With r²SCAN + T-matrix and Boltzmann transport, we obtain for oxygen vacancies in wurtzite BeO (neutral, 1e20 defects/cm³) (remark: this method missed its lab check; a lower structure may have been missed; this charge state may not be the stable one) a mean defect-induced phonon scattering rate at 3 THz of 0.35 ns⁻¹, a mean defect-induced phonon scattering rate at 4 THz of 1.1 ns⁻¹, a mean defect-induced phonon scattering rate at 6 THz of 5.9 ns⁻¹, a mean defect-induced phonon scattering rate at 8 THz of 22 ns⁻¹, a mean defect-induced phonon scattering rate at 12 THz of 68 ns⁻¹ and a mean defect-induced phonon scattering rate at 16 THz of 81 ns⁻¹.
Calculations on a Rh$_{\mathrm{W}}$ center in 2H-WS$_{2}$ (in the growth that favours it most, with chemical potentials relative to the elements of -1.17 eV for Rh and -2.15 eV for W) with r²SCAN+rVV10 with HSE06 band edges (remark: not checked against measurements) yield an energy of formation for net charge +1 with the electron chemical potential at the VBM of 2.63 eV, an energy of formation for net charge 0 with the electron chemical potential at the VBM of 2.82 eV, an energy of formation for net charge -1 with the electron chemical potential at the VBM of 3.61 eV and a formation energy with the Fermi level at midgap of 2.82 eV.
Calculations on the reaction SiN(C(CH3)(NCH3))(CH3)* → Me-amd* + Si* on Ni-terminated δ-Ni2Si(100) (axes b < a < c) (Me-amd: N,N'-dimethylacetamidinate) with harmonic transition-state theory on optB88-vdW//rev-vdW-DF2 (remark: the same calculation in rev-vdW-DF2 missed its lab check on barriers; the surface itself rearranges) yield a log10 of the forward rate coefficient in s⁻¹ at 200 °C of 5.8, a log10 of the forward rate coefficient in s⁻¹ at 300 °C of 7.0, a log10 of the forward rate coefficient in s⁻¹ at 400 °C of 7.8 and a log10 of the reverse rate coefficient in s⁻¹ per surface site at 300 °C, for unit coverages of the reacting species of 8.9.
Calculations on wurtzite AlN with Mg on 16.7% of the cation sites and Ta on 8.33% of the cation sites ((0001) film at +1% biaxial strain, one quasi-random Al36Mg8Ta4N48 cell, lowest unconstrained path found for polarization reversal in 48 formula units) with DFT-LDA (remark: not checked against measurements) yield a polarisation switching barrier of 77.2 meV per formula unit.
Calculations on the gas-phase reaction WMeCl5 → WCl5 + Me with ωB97M-V//PBE0-D3(BJ) (remark: spin-orbit coupling is treated only roughly) yield a bond dissociation enthalpy at 298 K of 84.8 kJ/mol, a reaction free energy at 298 K and 1 bar of 39 kJ/mol, a reaction free energy at 500 K and 1 bar of 8 kJ/mol and a reaction free energy at 700 K and 1 bar of -22 kJ/mol.
Calculations on tantalum at the Σ5 [001](210) symmetrical tilt grain boundary in fcc rhodium (1.24 solute atoms per nm²) with DFT (r2SCAN) (remark: this method missed its lab check) yield an impurity segregation energy at its preferred segregation site, relative to its preferred site in bulk rhodium (negative if bound) of -0.10 eV.
Calculations on the gas-phase silylation SiH2I2 + Si2H6 → SiH3SiH2I + SiH3I with r²SCAN-D4//ωB97X-D3(BJ) (remark: not checked against measurements) yield an enthalpy change of the reaction at 298 K of -1.8 kJ/mol.
Calculations on the polar Pca2₁ phase of ZrO$_{2}$ with 3.12 cat.% Mn and compensating vacancies on 1.56% of O sites (stress-free, one quasi-random Zr31MnO63 cell, uniform polarization reversal with the polar and spacer layers swapping roles) with r²SCAN+rVV10 (remark: not checked against measurements) yield a polarisation switching barrier of 42.1 meV per formula unit, an energy of the switched state relative to the initial state, with the dopant sites unchanged of 17.7 meV per formula unit and a half of the polarisation reversal 2P_s along the c-axis of 50.6 μC/cm2.
With DFT (r2SCAN), we obtain for Al solute at the Σ19 (116)/[1$\bar{1}$0] symmetrical tilt grain boundary of bcc Mo (most stable site, one solute atom per 0.61 nm²) a closest Al-Mo separation at the solute atom of 2.57 Å, a Bader charge of the Al solute of 1.18 e and a Voronoi polyhedral volume of the Al solute atom of 14.4 Å3.
Calculations on gaseous In(OH)⁻ (doublet, anion of: hydroxoindium) with ωB97X-D3(BJ) (remark: more diffuse functions might bind the anion more) yield a vibrational zero-point energy of 0.307 eV.
With ωB97M-V//r²SCAN+rVV10, we obtain for the etch step (*O)2(*SiH)SiH + HCl(g) → (*O)2SiHCl + *SiH2 (HCl breaking the Si-Si dimer bond; O inserted in two of its back bonds) on (2×1) Si(100) with H on every dimer atom, one each (1.18 nm² cell) (remark: r2SCAN+rVV10 missed its lab check on barriers) a ΔE‡ relative to the adsorbed state of 1.41 eV, a transition-state energy relative to the separated reactants of 1.29 eV, an activation energy of the reverse reaction of 2.88 eV and an overall barrier (largest rise from any state to a later one) of 1.41 eV.
With CCSD(T)//ωB97X-D3(BJ), we obtain for gaseous TiCpH (name: (cyclopentadienyl)hydridotitanium) (remark: not checked against measurements; a ground state's spin is unsure; more diffuse functions might bind the anion more) an AEA of 0.24 eV and a vertical detachment energy of the anion of 0.24 eV.